AgF$_{4}$Mn [#14] / PBE / formation energy: -1.97 eV/atom
Sc3Ni4B4C3 [I4/mmm], no spin / r2SCAN+rVV10 / formation energy: -0.60 eV/atom
GaLi$_{4}$O$_{6}$Sb [#5] / r2SCAN / formation energy: -2.09 eV/atom
Th3P4-type Sb$_{4}$Th$_{3}$ / r2SCAN+rVV10 / formation energy: -1.11 eV/atom
BaO$_{3}$Os [#166] / PBE / formation energy: -1.73 eV/atom
Sr3YTi2O8 [P4mm] / r2SCAN / formation energy: -3.34 eV/atom
ZrO2 [P4/nmm] / PBE / formation energy: -3.21 eV/atom; vs observed: ZrO2 (α, P21/c): formation enthalpy -1097.5 kJ/mol (298 K)
Hf$_{3}$Lu$_{4}$N$_{4}$S$_{6}$ [#6] / HSE06 / formation energy: -1.97 eV/atom
Mn$_{3}$N$_{3}$Sc [#63] / r2SCAN / formation energy: -0.91 eV/atom
MnFeGaGe2 [P3m1] / r2SCAN / formation energy: -0.01 eV/atom
CuInLa$_{2}$O$_{6}$ [#14] / r2SCAN / formation energy: -2.47 eV/atom
BaPtSc2S6 [P-1] / r2SCAN+rVV10 / formation energy: -1.70 eV/atom
Au$_{2}$SbSn$_{3}$ [#148] / r2SCAN / formation energy: -0.05 eV/atom
Cs2Ag2ZrTe4 [C222] / r2SCAN / formation energy: -0.96 eV/atom
KAg2VS4 [I-42m] / r2SCAN+rVV10 / formation energy: -0.77 eV/atom
K2Ti6O12S [C2/m] / r2SCAN+rVV10 / formation energy: -3.09 eV/atom